Simulation summary

1. GeSi$_2$ (space group C2/m, No. 12): HSE06 theoretical smallest direct gap 1.630 eV
2. HfNbF6 (space group Fm-3m): r²SCAN (remark: doubtful: a missing or small moment may come from starting with too little spin, or none) volume 17.9 Å³/atom
3. PbGe$_2$S$_2$Se (space group Cmc2$_1$, No. 36): HSE06 lowest optical phonon at the zone centre (negative if imaginary) 33.00 cm⁻¹
4. KGaGeS4 (space group I-4): GGA-PBEsol volume 25.5 Å³/atom
5. Ge5S4Se (space group I4/mmm): PET-OMAD-S (machine-learned potential) (remark: without LO-TO splitting) highest zone-center phonon frequency 232 cm-1
6. Re$_3$S$_3$Se$_2$Te (space group Cm, No. 8): optB88-vdW (remark: doubtful: it includes the strain energy of another functional's geometry) formation energy -0.25 eV/atom
7. Li2CdGeBr6 (space group R3): GGA-PBEsol lowest optical phonon at the zone centre (negative if imaginary) 55.29 cm⁻¹, mean electronic relative permittivity 4.968, long-wavelength refractive index (mean over directions) 2.229, birefringence (extraordinary less ordinary index) 0.019
8. HfZrCo$_4$ (space group F$\bar{4}$3m, No. 216): HSE06 theoretical band gap 0.00 eV
9. BeGaAlSe$_4$ (space group I$\bar{4}$, No. 82), -0.8% equibiaxial strain in (001): r2SCAN+D3(BJ) theoretical smallest direct gap 2.476 eV
10. Mg$_2$ScZrAu$_2$Ag$_2$ (space group P$\bar{4}$m2, No. 115): HSE06 (remark: doubtful: it includes the strain energy of another functional's geometry) formation energy -0.46 eV/atom
11. In$_4$Al$_4$NAs$_7$ (space group R3m, No. 160), at 3 gigapascals: GGA-PBEsol lowest optical phonon at the zone centre (negative if imaginary) 24.30 cm⁻¹
12. Sn$_3$Pb$_2$Si$_3$ (space group Amm2, No. 38): mBEEF density of states within about 0.2 eV of the Fermi level 0.095 states/eV per atom
13. In$_7$AlAs$_8$ (space group R3m, No. 160): PET-MAD-S 1.6+D3(BJ) (machine-learned potential) volume 27.3 Å³/atom
14. Ti$_3$S$_4$Se$_2$ (space group P3m1, No. 156): r2SCAN+D3(BJ) formation energy -1.50 eV/atom
15. CdInAsS (space group R3m, No. 160): PET-OMAD-S (machine-learned potential) shear modulus (Hill average) 20.47 GPa, Young's modulus (Hill average) 54.68 GPa, elastic constant C11 90.29 GPa, elastic constant C12 41.74 GPa, elastic constant C13 35.54 GPa, elastic constant C33 93.58 GPa
16. Cr3Ge (space group Pm-3n), -1% biaxial strain in the (001) plane: PET-OMAD-S (machine-learned potential) volume 11.4 Å³/atom
17. CuIn$_3$N$_2$S$_2$ (space group P$\bar{4}$m2, No. 115): MACE-MPA-0 (machine-learned potential) lowest optical phonon at the zone centre (negative if imaginary) 53.23 cm⁻¹
18. SrPdZn (space group P$\bar{6}$m2, No. 187): GGA-PBEsol lowest optical phonon at the zone centre (negative if imaginary) 93.89 cm⁻¹, resistivity from phonons at 300 K (in the basal plane) 8.321 μΩ cm, resistivity from phonons at 300 K (along c) 20.12 μΩ cm, electron-phonon coupling constant λ 0.246, electrons' mean free path at 300 K 14.46 nm
19. Sb$_3$Se$_2$ (space group R$\bar{3}$m, No. 166): LDA volume 26.3 Å³/atom
20. AuGeAs (space group R3m, No. 160): GGA-PBEsol formation energy 0.07 eV/atom
21. GeSi$_3$ (space group Cmcm, No. 63), -0.75% equibiaxial strain in (001): evGW@r2SCAN theoretical smallest direct gap 1.141 eV
22. W$_2$TaAl$_3$ (space group Cmmm, No. 65): GGA-PBEsol elastic Debye temperature 373.6 K
23. Ta$_2$MoPd (space group P4/mmm, No. 123): LDA (VWN) density of states within about 0.2 eV of the Fermi level 0.835 states/eV per atom, mean Fermi velocity 4.210 10⁵ m/s
24. Pt$_6$CdAg$_3$ (space group Pm, No. 6), +2.25% equibiaxial strain in (010): PET-OMAD-S (machine-learned potential) volume 16.1 Å³/atom